Computed values

Task: estimate the r2SCAN result for orthorhombic ZrTaSi (space group #62) (remark: +1.06 eV on another face).
Answer: r2SCAN adsorption energy of H relative to that of OH 1.34 eV